Compound & Symmetry & Theory & Density of electronic states at εF [per eV per atom] \\
\hline
cubic Nb₃Cu₃C & Fd3̄m & r²SCAN & 0.50 \\
orthorhombic Ta₆Mo₅Zn & Immm & r²SCAN & 0.63 \\